In3Ga2AlP6 (space group Cm) by DFT-LDA -> shortest distance from Al to its first shell of neighbours 2.354 Å, longest distance from Al to its first shell of neighbours 2.417 Å
CuCo$_{4}$Ru (space group C2/m, monoclinic), -1.2% uniaxial strain along [100] by DFT (PBE) -> lattice constant a 8.376 Å, lattice constant b 2.553 Å, lattice constant c 7.120 Å, density 9.633 g/cm³, mean distance to the nearest neighbour 2.497 Å, shortest distance from Ru to its first shell of neighbours 2.504 Å
WTaN$_{2}$ (space group P3m1, trigonal), +1.5% biaxial strain in the (0001) plane by SevenNet-0 (machine-learned potential) -> volume 12.8 Å³ per atom
Sn$_{3}$Ge$_{3}$N$_{8}$ (space group P-6, hexagonal), -1% uniaxial strain along [1-100] by DFT (PBEsol) (remark: doubtful) -> hole mass (harmonic mean over directions) 1.762 m_e